{"formula": "free-standing (111) slab of monoclinic (P21/c) ZrO2 with 6 cation layers", "case": "bare, doped with 2 Y for Zr and 1 O vacancy per 49 Å² cell, dopants in the middle layers", "xc": "r²SCAN on r²SCAN+rVV10 geometries", "remark": "not checked against measurements", "solution energy with chemical potentials set by bixbyite-type Y2O3 and m-ZrO2 [eV per Y]": 0.658, "doping-induced change in vacuum-level offset (absolute value) [eV]": 0.24}
{"formula": "vacuum-separated Hf0.5Zr0.5O2 (111) slab containing 6 cation planes and constructed from the non-centrosymmetric orthorhombic structure (space group Pca2_1)", "case": "polar axis c, Hf and Zr in alternate planes, 1×2 cell, with 2 × (OH⁻ added on the positive face and H⁺ added on the negative face), doped with 2 Y for Hf and 1 O vacancy per 91 Å² cell, dopants in the outermost cation layer at the polarization's negative face", "xc": "one-shot HSE06 on r²SCAN+rVV10 orbitals and geometries", "remark": "not checked against measurements; includes a lasting rearrangement of the host", "solution energy with chemical potentials set by bixbyite-type Y2O3 and m-HfO2 [eV per Y]": -0.693}